Computed values

B6P in R-3m, (0001) surface, 7.9 Å film
functional: DFT (PBE)
ionization potential: 5.5 eV

aluminum antimonide (110), 17.6 Å film
functional: DFT (PBE)
ionization potential: 4.8 eV
observed: ionisation energy 5.22 eV (single crystal, (110) face, 2e+17 carriers per cm³, 300 K, p-type, photoemission threshold)

hexagonal Na3Sb in P63/mmc, (10-11) surface, 8.3 Å film
functional: HSE06 hybrid DFT
ionization potential: 3.1 eV
observed: Na3Sb (P63/mmc): ionisation energy 3.1 eV (film, photoelectric threshold energy, photoemission threshold)

orthorhombic LiNO2 (110) in Imm2, 13.9 Å film
functional: HSE06@PBE
ionization potential: 7.6 eV

orthorhombic ZnCd2Te3 (010) in Imm2, 6.7 Å film
functional: DFT (PBEsol)
ionization potential: 5.1 eV

hafnium titanate, (001) slab, about 7 Å thick (on the ordered crystal's own axes), with Te for the outermost O
functional: optB86b-vdW+U
ionization potential: 5.2 eV

rhombohedral AlGa2In2As5 (11-20) in R3m, 6.2 Å film
functional: DFT (PBEsol)
ionization potential: 5.1 eV

tetragonal In2PAs (110) in I-42d, 8.6 Å film
functional: DFT (PBEsol)
ionization potential: 5.0 eV

rhombohedral InScO3 (0001) in R-3, 4.7 Å film
functional: DFT-LDA
ionization potential: 5.7 eV

zirconium(IV) sulfide, Se_{S} in a sheet, 1 in 24
functional: DFT (PBEsol)
ionization potential: 6.3 eV

Ge2TeSe, two-dimensional structure
functional: DFT (PBE)
ionization potential: 4.4 eV

rhombohedral AlBAs2 (11-20) in R3m, 9.2 Å film
functional: DFT (PBEsol)
ionization potential: 4.9 eV

tetragonal InAlTl2Se4 (100) in I-42m, 12.0 Å film
functional: DFT (PBEsol)
ionization potential: 5.7 eV

orthorhombic Ge2PBr in Pmn2_1, two-dimensional structure, 1 layer
functional: rev-vdW-DF2
ionization potential: 5.7 eV

orthorhombic PdTiSi2 (010) in Pmc2_1, 4.8 Å film
functional: AM05
ionization potential: 4.6 eV

Ga4Se3S, two-dimensional structure
functional: DFT (PBEsol)
remark: doubtful
ionization potential: 6.0 eV